DFT results

| crystal | space group | system | functional | result |
|---|---|---|---|---|
| fluorite-type In₂Pt | - | +1.2% (111) biaxial strain | LAK | theoretical band gap 0.00 eV |
| CsIO₆Ti | P312, trigonal | -1% (0001) biaxial strain | r2SCAN+D3(BJ) | energy relative to the unstrained cell 2.353 meV/atom; mean in-plane stress, positive in tension -2.199 GPa |
| O₃Sr | Aea2, orthorhombic | at a pressure of 10 GPa | DD-PBE0 | theoretical band gap 6.43 eV |
| CoPt5 | P4/mmm | - | PBEsol | elastic constant C13 218.8 GPa; elastic constant C33 353.5 GPa; elastic constant C44 86.62 GPa; largest spin moment on one atom 1.974 μB; Poisson's ratio (Hill average) 0.358; longitudinal speed of sound in a polycrystal 4.419 km/s |